Simulation summary

Q: What does ωB97X-D3(BJ) give for gaseous NHEt⁻ (singlet, anion of: ethylaminyl radical)?
A: The Hirshfeld group charge of CH₃ is -0.16 e, the Hirshfeld group charge of CH₂ is -0.21 e and the Hirshfeld group charge of NH is -0.63 e.